1. O vacancy with added H near the amorphous HfO<sub>2</sub>/amorphous SiO<sub>2</sub> interface, within non-crystalline HfO<sub>2</sub>, 2.0 Å from interface no. 1: DFT (r2SCAN) (remark: one site in one model; includes a wider rearrangement of the stack; not checked against measurements) binding energy relative to interstitial H 3.8 Å into amorphous HfO<sub>2</sub>, bound positive, Fermi level at the amorphous HfO<sub>2</sub> conduction band edge -0.32 eV